wurtzite-structure GaN containing 2.08 at.% lithium and 4.17 at.% silicon relative to total cations, fully relaxed, single Ga45Si2LiN48 SQS by HSE06 on r2SCAN+rVV10 geometries (remark: this method missed its lab check) → calculated band gap (counting any defect levels) 2.87 eV
α-cristobalite SiO2(101) with a single-silanol density of 4.9 nm⁻², band of the O-H stretch of hydrogen-bonded OH bonded to Si (one mode per cell) at the reacting site after the step Hf-O-H* + SiMe3(NMe2) → Hf-O-SiMe3* + HNMe2 (earlier: HfCl4 binds at O-H and loses Cl as HCl, then H2O replaces the grafted group's Cl with OH, releasing HCl (three times)), cell area 1.6 nm² by rev-vdW-DF2 (remark: another conformer than in r2SCAN+rVV10; the product may have lower forms) → mean bond length ⟨r⟩ of the stretching bonds 0.995 Å
one adsorbed H atom on an Ir(110) substrate by r2SCAN+rVV10 (remark: this method missed its lab check on barriers; the program warned about an electronic state; the slab's magnetism may be an artefact) → minimum activation energy for surface diffusion by hopping 0.127 eV, E_a for hopping along the second-fastest diffusion direction 0.424 eV
aminated monoclinic HfO2(001), with 3.8 bridging NH2 and 3.8 bridging OH per nm², surface Hf atom (bonded to 5 O and N, and to O of the adsorbate; 1.3 Å below the adsorbate-free surface's top heavy atom) beside reacted W(CO)6 (turned into C6H2NO6W (with NH2 from the slab, on Hf)), coverage 0.95 per nm² by HSE06 ΔSCF on r2SCAN+rVV10 geometries (remark: its lab check passed, but had no case like this; the surface is metastable, as it has a lower form; its calibration, in a metal, may not carry over; other products may be lower; less sure for a transition metal in a compound) → Hf 4f7/2 core-level binding energy (CLBE, from the surface's pre-adsorption vacuum level, aligned to one measured peak) 20.62 eV
pristine Si0.5Ge0.5(100) with buckled dimers in a p(2×2) arrangement, surface Si atom (bonded to 2 Si and Ge, and to N of the adsorbate; 0.7 Å below the adsorbate-free surface's top heavy atom) beside intact adsorbed NH3, surface concentration Γ = 0.82 nm⁻² by r2SCAN ΔSCF on r2SCAN+rVV10 geometries (remark: one random arrangement of the alloy) → Si 2p3/2 core-level binding energy (CLBE, from the surface's pre-adsorption vacuum level, aligned to one measured peak) 104.90 eV, Si 2p3/2 chemical shift referenced to the substrate's own Si 2p3/2 line 0.69 eV, ΔBE_initial(Si 2p3/2) vs. substrate peak 0.48 eV, Si 2p3/2 core-level shift from the substrate line (final-state part only) 0.21 eV
sublimation V2(OiPr)8(s) → V2(OiPr)8(g), molecular solid crystallizing in P-1, primitive cell containing 1 formula unit by r2SCAN-D4//rev-vdW-DF2 (remark: the same calculation in rev-vdW-DF2 missed its lab check on differences between like compounds) → sublimation energy excluding zero-point and thermal contributions 125.7 kJ/mol, subl. enthalpy (298 K) 123.2 kJ/mol, change in D4 dispersion energy on sublimation (static, gas minus crystal) 93.0 kJ/mol
ZnInGaO4 (R3m, #160), Ag in an interstitial position (Ag_i) by hybrid DFT (HSE06) (remark: a lower state may be missing; less sure for a partly filled d or f shell; a charge may not be stable; the host's gap may be too narrow; this method missed its lab check) → (+2/+3) level relative to the valence band maximum 0.14 eV
4H-SiC(000-1) with a single hydrogen atom chemisorbed on each first-layer C atom, etch step (*Si)3CH + NF2(g) → (*Si)3C• + NHF2(g) (NF2• taking H), 0.98 nm² surface cell by HSE06-D3(BJ)//r2SCAN+rVV10 with a ωB97M-V cluster correction (remark: not checked against measurements; on the hexagonally stacked one of this polytype's two terraces) → E_rxn (non-interacting products minus non-interacting reactants) 1.12 eV
amorphous In-Ga oxide (In:Ga = 1:2), O atom (bonded to 3 Ga; 3.46 Å from the defect) at interstitial H (charge +1; as a hydroxyl; nearest metals Ga at 2.3 Å, In at 2.7 Å, Ga at 3.1 Å, In at 3.3 Å and Ga at 3.3 Å) by HSE06 on r2SCAN geometries (remark: such values missed their lab check; a learned potential made the glass) → ¹⁷O quadrupole coupling constant (C_Q) 5.46 MHz
In2O3 with an amorphous structure, O atom (bonded to 4 In; 3.32 Å from the defect) at an O vacancy (charge 0; the missing O was bonded to 4 In; nearest metals In at 1.9 Å, In at 2.0 Å, In at 2.4 Å, In at 2.5 Å and In at 3.6 Å) by LAK on r2SCAN geometries (remark: such values missed their lab check; a learned potential made the glass; it may ionize in a larger cell) → ¹⁷O quadrupole coupling constant (C_Q) 1.27 MHz
the reaction CH3CH(CH3)OH* → CH3CH(CH3)O* + H* on Mo(110) precovered with 2.9 (CH3)3CN per nm², 1.75 nm² cell by harmonic transition-state theory on r2SCAN+rVV10//rev-vdW-DF2 (remark: the same calculation in rev-vdW-DF2 missed its lab check on clean surfaces' barriers; any barrier to entering the layer is left out; may be too fast, as any rise to the separated fragments isn't counted) → log10 of the reactive sticking coefficient at 300 °C, neglecting site blocking by the layer -0.3
Mo adatom on the Si-terminated (112) surface of C11b MoSi2, topmost atoms moved to the most favorable positions found, as-cut periodicity retained by PBEsol + transition-state theory with r2SCAN vibrations (remark: the same calculation in r2SCAN missed its lab check on pure metals' adatoms; a lower path may exist; may depend on the cell's size; uses lower magnetic states in which it wasn't relaxed; this form of the face wouldn't be stable in equilibrium) → log10 of the in-plane defect diffusivity perpendicular to [11-1] in cm²/s at 300 °C -15.0
Si vacancy near the interface of an Al2O3 layer on 4H-SiC(0001), Si-terminated (0001) 4H-SiC/Al2O3 interface 1, site 5.9 Å from it on the 4H-SiC side, bonded to 4 C by HISS (remark: one site in one model; a metastable level in HSE06; the defect moves or rebonds away from this site; the same calculation in HSE06 missed its lab check) → +1/-1 CTL referenced to the 4H-SiC VBM 2.20 eV
Ta (Im-3m, #229), Cl_i at the ⟨100⟩ edge dislocation, b = ⟨100⟩, line direction ⟨011⟩, slip plane (011), defect spacing of 9.3 Å along the line by RPBE on PBEsol geometries (remark: the same calculation in r2SCAN missed its lab check) → segregation energy to the dislocation, sign chosen so that positive means attraction 2.77 eV
H2O2 adsorbed on fluorinated rutile SnO2(110), with 4.7 terminal F and 4.7 bridging F per nm², coverage 0.78 per nm², intact by HSE06-D3//r2SCAN+rVV10 (remark: not checked against measurements; the gap nearly closes, so it's sensitive to the cell and method; depends on the slab's thickness) → binding energy to the surface (negative if bound) -0.44 eV
TiSi (Pnma), free-standing 2.93 nm thick (100) film, 36 atomic layers, both faces Ti-terminated and cut 0.86 Å above the next Si layer, 300 K, current along [010], by projection on atomic spheres by DFT (r2SCAN) → ballistic conductance projected onto layer 7 from the top (Si), normalised to the total 0.3 %, ballistic conductance projected onto layer 8 from the top (Ti), normalised to the total 4.9 %, ballistic conductance projected onto layer 9 from the top (Ti), normalised to the total 4.9 %, ballistic conductance projected onto layer 10 from the top (Si), normalised to the total 0.3 %, ballistic conductance projected onto layer 11 from the top (Si), normalised to the total 0.3 %, ballistic conductance projected onto layer 12 from the top (Ti), normalised to the total 4.5 %